Simulation summary

Q: What does PBEsol on HSE06 geometries give for Ir at the Sn position (Ir(Sn)) in rutile tin dioxide in P42/mnm (charge +1, spin 1, about D2h symmetry, nucleus: Ir with 6 O at 1.94 to 1.97 Å, part of the defect and with the most spin) (remark: transition-metal guests' couplings missed their lab check; the orbital term is left out, and may be large; the isotropic part lacks core polarization)?
A: The axial ¹⁹³Ir hyperfine coupling b (A∥ = a + 2b) is 9.65 MHz.

Task: estimate the transition-state theory on r²SCAN+rVV10 result for a single gold adatom at the B-type step edge, with its triangular microfacet, on silver (111) (remark: this method missed its lab check on barriers).
Answer: rate per path of hopping along the step's foot (25 °C) 100000 s⁻¹, rate per path of hopping along the step's foot (100 °C) 2.8e+06 s⁻¹, rate per path of hopping along the step's foot (250 °C) 1.2e+08 s⁻¹ and rate per path of hopping along the step's foot (400 °C) 9.6e+08 s⁻¹

Task: estimate the ωB97M-V/SMD//B3LYP-D4 result for Si-H scission in the SiGe cluster model SiH(GeH3)2-H by HF in the presence of H3O⁺ in water (3 further explicit waters, etchant at 1 mol/L, its parts already together, direct path with no adduct) (remark: this method missed its lab check).
Answer: gas-phase electronic part of the Gibbs energy barrier at 25 °C 59.9 kJ/mol, continuum solvation part of the Gibbs energy barrier at 25 °C -11.9 kJ/mol, zero-point part of the Gibbs energy barrier at 25 °C 0.7 kJ/mol, thermal enthalpy part of the Gibbs energy barrier at 25 °C 1.4 kJ/mol and entropic (-TΔS) part of the Gibbs energy barrier at 25 °C 50.4 kJ/mol

Task: estimate the PBEsol on HSE06 geometries result for the Ga–Ta complex (Ga(Zr)–Ta(Zr)) in baddeleyite (zirconium dioxide) (charge +1, spin 1/2, about C1 symmetry, nucleus: Zr with 7 O at 2.04 to 2.27 Å, 2.27 Å from the atom with the most spin) (remark: a lower, rearranged state exists; the isotropic part lacks core polarization).
Answer: axial ⁹¹Zr hyperfine coupling b (A∥ = a + 2b) 0.44 MHz

Task: estimate the RPBE on rescaled r²SCAN geometries result for a free-standing 1.18 nm diameter [2-1-10] nanowire of TaSi2 in P6222 (36 atoms per repeat, as Ta12Si24) (remark: partly reconstructed from the ideal cut).
Answer: largest atomic magnetic moment 0.16 μB, lowest atomic magnetic moment (negative if opposed to the largest) -0.01 μB and net sum of the atomic magnetic moments (per 36-atom cell) 0.35 μB

Task: estimate the DD-PBE0 on HSE06 geometries result for the C–Sc complex (C(O)–Sc(Hf)) in baddeleyite-type hafnia (charge +2, spin 1/2, on the O site with 3 Hf at a mean 2.08 Å, about C1 symmetry, nucleus: Hf with 7 O at 2.07 to 2.21 Å, 2.9 Å from the atom with the most spin).
Answer: net spin on the atom (in its Voronoi cell) 0.010 electrons

Q: What does DFT (r2SCAN) give for an O atom (bonded to 1 In, 1 Ga and 1 Zn; 3.51 Å from the defect) at an O vacancy (charge 0; the missing O was bonded to 1 In, 1 Ga and 1 Zn; nearest metals Zn at 1.5 Å, In at 1.6 Å, Ga at 2.6 Å, Ga at 3.3 Å and In at 3.7 Å) in a-InGaZnO4 (cooling rate 3 K/ps) (remark: not checked against measurements; a learned potential made the glass; with the core hole its sign may differ)?
A: The initial-state O 1s binding-energy shift (relative to its element's mean in the defect-free film) is 0.03 eV and the initial-state O 1s binding-energy shift (relative to the same atom without the defect) is -0.16 eV.

Q: What does r²SCAN ΔSCF give for the N–Zn complex (N(As)–Zn(Ga)) in gallium arsenide (charge -1, atom: As with 3 Ga at 2.43 to 2.46 Å and 1 Zn at 2.51 Å, 2.5 Å from the defect) (remark: such values missed their lab check; one k-point can split like atoms by about 0.3 eV)?
A: The core-level As 3d binding-energy shift (relative to the perfect crystal) is -0.53 eV, the initial-state part of the As 3d shift (relative to the perfect crystal) is -0.54 eV and the final-state (screening) part of the As 3d shift (relative to the perfect crystal) is 0.01 eV.